## monoclinic Cu4CdMgSi2Se8 (Pm)
HSE06 hybrid DFT results
remark: doubtful: it includes the strain energy of another functional's geometry
ΔE_mix vs. Pmn21 MgCu2SiSe4 and Pmn21 CdCu2SiSe4: 0.244 meV per atom